Ti2CoGa3 (space group P63/mmc) by PET-OMat-S (machine-learned potential) (remark: without LO-TO splitting) -> highest-frequency Γ mode without LO–TO splitting 347 cm⁻¹
PtIn5 (space group I4/mcm) by PET-MAD-S 1.6 (machine-learned potential) (remark: without LO-TO splitting) -> highest-frequency Γ mode without LO–TO splitting 183 cm⁻¹
BaY4In5 (space group P4/mmm) by GGA-PBEsol (remark: without LO-TO splitting) -> highest-frequency Γ mode without LO–TO splitting 155 cm⁻¹
HfRuNiSi2 (space group I-4m2) by MACE-MPA-0 (machine-learned potential) (remark: without LO-TO splitting) -> highest-frequency Γ mode without LO–TO splitting 476 cm⁻¹
GaAl2P2Sb (space group I-4m2) by PET-OMat-S (machine-learned potential) (remark: without LO-TO splitting) -> highest-frequency Γ mode without LO–TO splitting 393 cm⁻¹
PdAu2Cu2Zn2 (space group C2/m) by PET-OMAD-S (machine-learned potential) (remark: without LO-TO splitting) -> highest-frequency Γ mode without LO–TO splitting 193 cm⁻¹
Ba2Cu3BiO6 (space group P4/mmm) by GGA-PBEsol (remark: without LO-TO splitting) -> highest-frequency Γ mode without LO–TO splitting 645 cm⁻¹
Ti4Pd4Zn (space group I4/mmm) by PET-OMat-S (machine-learned potential) (remark: without LO-TO splitting) -> highest-frequency Γ mode without LO–TO splitting 275 cm⁻¹